First-principles data

PBE run on RuIr [R-3m], (11-20) surface, 5.4 Å film finished: electron work function = 4.82 eV
r²SCAN run on Ti2TaNbC4 [Cm] finished: density of electronic states g(E) within roughly 0.4 eV on either side of the Fermi level = 0.282 states/eV per atom
PBE run on Ta2NbCo9 (0001) surface [No. 164], 12.6-Å-thick slab finished: electron work function = 4.90 eV
PW91 run on ordered W0.75Mo0.25Si2 (010) surface [No. 65], 11.8-Å-thick slab (remark: doubtful: it includes the strain energy of another functional's geometry) finished: E_surf = 2.37 J/m²
HSE06 run on La3SiI5 (001) surface [No. 2], 9.1-Å-thick slab finished: calculated direct band gap = 1.046 eV
PBEsol run on wurtzite zinc(II) sulfide (10-10) surface [No. 186], 9.8-Å-thick slab finished: ionisation energy = 5.96 eV; vs observed: ZnS (phase not stated): ionisation energy = 7.6 eV
vdW-DF-C09 run on InGaO3 [No. 148], Cd_Ga defect, on 1 of 8 sublattice sites (remark: doubtful: it includes the strain energy of another functional's geometry) finished: substitution energy = 3.79 eV
LDA run on potassium phosphide [No. 194], neutral V_K defect (9-fold site), 24-atom host supercell, K-rich regime finished: defect formation enthalpy ΔHf = 1.25 eV
PBEsol run on Ti4C3 [No. 12], neutral V_C defect (5-fold site), (10-10)-oriented, in-plane biaxial strain of +3%, supercell size 28 atoms finished: average outward displacement of the defect's nearest neighbors = 0.018 Å, maximum host-atom displacement Δr_max = 0.323 Å
vdW-DF-cx run on RuNiAl2 (110) surface [No. 123], 8.5-Å-thick slab finished: electron work function = 4.73 eV
LDA run on InAl2As3 (100) surface [No. 119], 4.1-Å-thick slab finished: ionisation energy = 5.51 eV
optB88-vdW run on SrLa (11-20) surface [No. 187], 5.8-Å-thick slab (remark: doubtful: it includes the strain energy of another functional's geometry) finished: E_surf = 0.82 J/m²